Within r2SCAN+rVV10, interstitial N in tetragonal GaGe$_{2}$Sb (I$\bar{4}$2d, #122) (remark: with the framework broken) is found to have a binding energy of an extra nitrogen atom to the host lattice of -1.73 eV.
The N self-interstitial in δ′-NbN was studied in r2SCAN meta-GGA, where its binding energy of an extra nitrogen atom to the host lattice equals -4.09 eV, its effective volume of one added nitrogen atom equals 10.1 Å³ and its total magnetic moment of the cell with one extra N atom relative to the pristine cell equals 0.00 Bohr magnetons.
Interstitial N in zinc-blende GeSi (F$\bar{4}$3m, #216) was studied in r2SCAN meta-GGA, where its binding energy of an extra nitrogen atom to the host lattice equals -1.63 eV, its effective volume of one added nitrogen atom equals 7.1 Å³ and its total magnetic moment of the cell with one extra N atom relative to the pristine cell equals 1 Bohr magnetons.
Within r2SCAN meta-GGA, interstitial N in triclinic Cu$_{13}$Ge$_{2}$ (P$\bar{1}$, #2) is found to have a binding energy of an extra nitrogen atom to the host lattice of -1.77 eV, an effective volume of one added nitrogen atom of 9.4 Å³ and a total magnetic moment of the cell with one extra N atom relative to the pristine cell of 0.00 Bohr magnetons.
Within r2SCAN meta-GGA, interstitial N in orthorhombic Fe$_{7}$Ni$_{5}$ (Cmmm, #65) is found to have a binding energy of an extra nitrogen atom to the host lattice of -0.29 eV, an effective volume of one added nitrogen atom of 5.7 Å³ and a total magnetic moment of the cell with one extra N atom relative to the pristine cell of -1.1 Bohr magnetons.
Interstitial N in monoclinic Ir$_{2}$Ge$_{5}$ (C2/c, #15) was studied in r2SCAN meta-GGA, where its binding energy of an extra nitrogen atom to the host lattice equals -1.59 eV, its effective volume of one added nitrogen atom equals 8.7 Å³ and its total magnetic moment of the cell with one extra N atom relative to the pristine cell equals 0.00 Bohr magnetons.
Interstitial N in Ba2Y2O5 (C2/m) was studied in r2SCAN meta-GGA (remark: with one O atom pushed out of its site), where its binding energy of an extra nitrogen atom to the host lattice equals -3.32 eV and its effective volume of one added nitrogen atom equals 5.7 Å³.
Within r2SCAN meta-GGA, interstitial N in monoclinic Ti$_{5}$TaC$_{3}$ (C2/m, #12) is found to have a binding energy of an extra nitrogen atom to the host lattice of 2.90 eV, an effective volume of one added nitrogen atom of 1.0 Å³ and a total magnetic moment of the cell with one extra N atom relative to the pristine cell of 0.00 Bohr magnetons.
Interstitial N in orthorhombic LaInO$_{3}$ (Pnma, #62) was studied in r2SCAN meta-GGA, where its binding energy of an extra nitrogen atom to the host lattice equals -4.40 eV, its effective volume of one added nitrogen atom equals 12.1 Å³ and its total magnetic moment of the cell with one extra N atom relative to the pristine cell equals 1 Bohr magnetons.
Interstitial N in orthorhombic Nd$_{2}$ZnSi$_{3}$ (Imm2, #44) was studied in r2SCAN meta-GGA (remark: 4f moments left out), where its binding energy of an extra nitrogen atom to the host lattice equals -0.20 eV, its effective volume of one added nitrogen atom equals 7.2 Å³ and its total magnetic moment of the cell with one extra N atom relative to the pristine cell equals 0.00 Bohr magnetons.
Interstitial N in rhombohedral MnFe$_{6}$Co (R$\bar{3}$m, #166) was studied in r2SCAN meta-GGA, where its binding energy of an extra nitrogen atom to the host lattice equals 0.46 eV, its effective volume of one added nitrogen atom equals 3.4 Å³ and its total magnetic moment of the cell with one extra N atom relative to the pristine cell equals -1.65 Bohr magnetons.
Interstitial N in tetragonal Fe$_{2}$GeSi (P4/mmm, #123) was studied in DFT (PBEsol), where its binding energy of an extra nitrogen atom to the host lattice equals -1.54 eV, its effective volume of one added nitrogen atom equals 9.5 Å³ and its total magnetic moment of the cell with one extra N atom relative to the pristine cell equals 3.11 Bohr magnetons.